Formula  Space group  Case  Method  Result
AgSbBr₄  P2/m, No. 10  -  SCAN  electron band mass 0.64 m0
Ga₃Al₅Te₄Se₄  -  neutral antisite Ga on the Se sublattice (Ga_Se) (site 1 of 3) in a sheet, 32-atom host supercell  DFT-PBEsol  thickness between the outermost atoms 5.283 Å; average outward displacement of the defect's nearest neighbors 0.263 Å; greatest distance moved by any host atom 0.745 Å